Simulation summary

At the RPBE on rescaled r2SCAN geometries level, a free-standing 0.45 nm thick (10-11) film of Ti [P6_3/mmc] (4-atomic-layer slab, Ti termination on both sides, each cut 0.37 Å above the adjacent layer, 300 K, current ∥ [1-210]) (remark: not checked against measurements; very sensitive to the Fermi level) shows a ballistic conductance per width of 0.510 G₀/nm, a ballistic conductance per cross-sectional area of 0.0877 ×10¹⁵ S/m², a ratio to the bulk's ballistic conductance per area of 0.141, a ratio to the bulk's conductivity (at the same constant relaxation time) of 0.0911 and a share of the ballistic conductance in the better-conducting spin channel of 50 %.